Calculated properties

Calculations on a (11$\bar{2}$0)-oriented Ga$_2$Al$_2$NP$_3$ surface [R3m, #160] (7.3 Å thick layer) with LDA yield a valence band maximum below the vacuum level of 5.67 eV.
With BEEF-vdW, we obtain for Li$_2$BaGeO$_4$ [I$\bar{4}$2m, #121] an average electron effective mass of 0.48 m_e.
Calculations on the (010) surface of Ag7Zn2Ga2 [Imm2] (11.7 Å film) with BLYP yield an electron work function of 3.80 eV.
Calculations on a (100)-oriented Cd$_2$SnGeAs$_4$ surface [I$\bar{4}$, #82] (6.0 Å thick layer) with PBEsol yield a γ$_{surf}$ of 0.51 J/m^2.
Calculations on a P$_{\mathrm{C}}$ center (site 2 of 2) in Si$_4$C$_3$Ge [Pmm2, #25] (substitution level 1/12) with r²SCAN+rVV10 yield an average DOS within approximately ±0.4 eV of the Fermi level of 0.139 states/eV per atom.
Calculations on an Ir$_{\mathrm{Co}}$ center in LaCo [P6$_3$/mmc, #194] (substitution level 1/16) with PBEsol yield a substitutional energy of -1.02 eV.
With vdW-DF3-opt2, we obtain for a (010)-oriented AgCuAu$_2$Sn$_2$ surface [Cmme, #67] (19.9 Å thick layer) an average DOS within approximately ±0.2 eV of the Fermi level of 0.384 states/eV per atom.
Calculations on a (101)-oriented EuFe$_2$P$_2$ surface [I4/mmm, #139] (3.5 Å thick layer) with HSE06 (remark: doubtful: it includes the strain energy of another functional's geometry) yield a γ$_{surf}$ of 0.57 J/m^2.
Calculations on a V$_{\mathrm{Ti}}^{0}$ center in TiMoAl$_6$ [P4/mmm, #123] (32-atom supercell) with HSE06 yield an average DOS within approximately ±0.4 eV of the Fermi level of 0.247 states/eV per atom.
Calculations on Ta$_3$NbP$_4$ [Pmm2, #25] with r²SCAN+rVV10 yield an average DOS within approximately ±0.4 eV of the Fermi level of 0.163 states/eV per atom.
Calculations on Rb$_2$NaMnF$_6$ [I4/mmm, #139] with r²SCAN+rVV10 (remark: doubtful: it includes the strain energy of another functional's geometry) yield a formation energy per atom of -3.09 eV atom⁻¹.
Calculations on the (100) face of tetragonal Y2RuF2 [I4/mmm] (d_slab = 3.5 Å) with PBEsol yield an average DOS within approximately ±0.2 eV of the Fermi level of 0.226 states/eV per atom.
With GAM, we obtain for CaNiAgGe [P4/nmm] an average DOS within approximately ±0.4 eV of the Fermi level of 0.611 states/eV per atom.
Calculations on delafossite AgInO2 [R-3m] with HSE06 yield a calculated widest gap in the density of states around E$_F$ of 1.657 eV and a calculated energy gap between occupied and unoccupied states of 1.657 eV. Experimentally, AgInO2 (R-3m) has a band gap of 1.92 eV (α, delafossite).
Calculations on Zr$_2$CoNiGe$_2$ [P$\bar{4}$m2, #115] with SevenNet-0 (machine-learned potential) yield an alloy formation enthalpy from the P4/nmm parent compounds ZrCoGe and ZrNiGe of 5.975 meV/atom.
Calculations on In$_3$Ga$_3$Al$_2$As$_8$ [R3m, #160] with r²SCAN yield a lattice parameter a of 4.124 Å and a lattice parameter c of 81.13 Å.